First-principles data

Calculations on the reaction O-H* + Hf(NEtMe)4 → O-Hf(NEtMe)3* + HNEtMe (Hf(NEtMe)4 = tetrakis(ethylmethylamido)hafnium) on amorphous HfO2 with 6.7×10¹⁴ OH/cm² (1.19 nm² cell, gas at 10 Pa) with transition-state theory on r2SCAN+rVV10 (remark: this method missed its lab check on sticking probabilities; an upper limit; crowded by its periodic images; includes a rearrangement of the surface; one patch of a glass that a learned potential made) yield a log10 of the prefactor of the reaction from the adsorbed state in s⁻¹ (250 °C) of 12.3 and a log10 of the rate constant of the reaction from the adsorbed state in s⁻¹ (250 °C) of 12.6.